DFT results

PBEsol predicts that BiSbO4 [I41/a] has a ΔE<sub>f</sub> of -1.30 eV/atom. PBEsol gives Ga1 Os4 [I4/m, tetragonal] a ΔE<sub>f</sub> of 0.24 eV/atom.